{"compound": "2H-phase WS₂ (P63/mmc) with 4.17% Fe-for-W substitution (dopant concentration 7.7×10²⁰ cm⁻³)", "system": "bulk layered structure, periodic neutral dopants, host r2SCAN+rVV10 lattice, Wyckoff site symmetry -6m2, SOC off", "method": "LAK on r2SCAN+rVV10 geometries", "remark": "not checked against measurements; another form is close in energy, and other methods may prefer it; the valence band edge is ill-defined", "mean energy of the lowest minority-spin Fe d level in the conduction band (above the valence band edge) [eV]": 1.43, "bottom of the lowest minority-spin Fe d level in the conduction band (above the valence band edge) [eV]": 1.16, "top of the lowest minority-spin Fe d level in the conduction band (above the valence band edge) [eV]": 1.69, "filling of the lowest minority-spin Fe d level in the conduction band [%]": 0.0, "share on Fe of the lowest minority-spin Fe d level in the conduction band [%]": 54}